Computed values

FePd (iron palladium) in R3̄m, rhombohedral, (101̄0) facet, 4.6 Å thick film; GGA-PBEsol; electronic density of states near the Fermi level (within about 0.2 eV): 0.774 states/eV per atom; DOS spin polarization near EF: -57.73 %; max. atomic spin moment ms: 2.934 μ_B
MoSi2-type Hf₂Cu; r2SCAN+rVV10; electronic density of states near the Fermi level (within about 0.2 eV): 0.450 states/eV per atom; average vF: 4.244 10⁵ m/s
Li₃InGa, (112̄0) thin film, around 9 angstroms thick, outermost indium swapped out for cadmium; RPBE; electronic density of states near the Fermi level (within about 0.2 eV): 0.370 states/eV per atom
dhcp cobalt, (0001) facet, 13.9 Å thick film; LDA; electronic density of states near the Fermi level (within about 0.2 eV): 0.902 states/eV per atom; DOS spin polarization near EF: -58.80 %; max. atomic spin moment ms: 1.667 μ_B
NbMo₂ in Fmmm, orthorhombic, (010) facet, 4.5 Å thick film; GGA-PBEsol; electronic density of states near the Fermi level (within about 0.2 eV): 1.050 states/eV per atom
RuCuAl₂ in P4/mmm, tetragonal, (110) facet, 6.4 Å thick film; r²SCAN; electronic density of states near the Fermi level (within about 0.2 eV): 0.380 states/eV per atom
FeSb₂ (iron diantimonide) in Pnnm, orthorhombic, (010) facet, 16.1 Å thick film; r²SCAN (remark: doubtful); electronic density of states near the Fermi level (within about 0.2 eV): 0.230 states/eV per atom
VO₂ (vanadium dioxide), (100) thin film, around 9 angstroms thick, outermost oxygen swapped out for selenium; GGA-PBEsol; electronic density of states near the Fermi level (within about 0.2 eV): 0.455 states/eV per atom; DOS spin polarization near EF: 75.66 %; max. atomic spin moment ms: 1.420 μ_B
TiZrNTe₂ in R3m, rhombohedral, two-dimensional crystal, 3-layer slab; r²SCAN; electronic density of states near the Fermi level (within about 0.2 eV): 0.388 states/eV per atom
MoReS₄ in Pmmn, orthorhombic, two-dimensional crystal, 4-layer slab; PBE+D3(BJ); electronic density of states near the Fermi level (within about 0.2 eV): 0.459 states/eV per atom
rock-salt YAs in Fm-3m, (001) surface, 17.5 Å film; GGA-PBEsol; electronic density of states near the Fermi level (within about 0.2 eV): 0.105 states/eV per atom
MnS₂ (manganese disulfide) in Pa3̄, cubic, (001) facet, 5.5 Å thick film; GGA-PBE (remark: doubtful); electronic density of states near the Fermi level (within about 0.2 eV): 0.173 states/eV per atom; DOS spin polarization near EF: -99.38 %
AgAl₃ in C2/m, monoclinic, (010) facet, 7.4 Å thick film; PW91; electronic density of states near the Fermi level (within about 0.2 eV): 0.420 states/eV per atom
β-gold monoselenide; GGA-PBE; electronic density of states near the Fermi level (within about 0.2 eV): 0.158 states/eV per atom; average vF: 5.139 10⁵ m/s
PbSn in R-3m, (11-20) surface, 6.8 Å film; GGA-PBEsol; electronic density of states near the Fermi level (within about 0.2 eV): 0.419 states/eV per atom
W2Mo5 in C2/m, (001) surface, 15.7 Å film; r2SCAN+SOC; electronic density of states near the Fermi level (within about 0.2 eV): 0.659 states/eV per atom
rock-salt zirconium nitride in Fm3̄m, cubic; GGA-PBE; electronic density of states near the Fermi level (within about 0.2 eV): 0.339 states/eV per atom; average vF: 10.04 10⁵ m/s
SrGaAl₂As in P3m1, trigonal, (112̄0) facet, 6.4 Å thick film; GGA-PBEsol; electronic density of states near the Fermi level (within about 0.2 eV): 0.454 states/eV per atom
Sn₂PbSi in P2₁/m, monoclinic; r²SCAN; electronic density of states near the Fermi level (within about 0.2 eV): 0.070 states/eV per atom
PdAuSn₂ in P3̄m1, trigonal, (112̄0) facet, 4.2 Å thick film; LDA (remark: doubtful); electronic density of states near the Fermi level (within about 0.2 eV): 0.352 states/eV per atom
CdSnAs₂ (cadmium tin arsenide) in R3̄m, rhombohedral, (112̄0) facet, 8.0 Å thick film; GGA-PBEsol; electronic density of states near the Fermi level (within about 0.2 eV): 0.457 states/eV per atom
NbSnS4 in C2/m; GGA-PBE; electronic density of states near the Fermi level (within about 0.2 eV): 0.404 states/eV per atom
NbNiAl₂ in I4̄m2, tetragonal, (100) facet, 5.7 Å thick film; GGA-PBE; electronic density of states near the Fermi level (within about 0.2 eV): 0.756 states/eV per atom
ordered NiGe₀.₅Si₀.₅ in Pmc2₁, orthorhombic, (010) facet, 16.9 Å thick film; revPBE; electronic density of states near the Fermi level (within about 0.2 eV): 0.431 states/eV per atom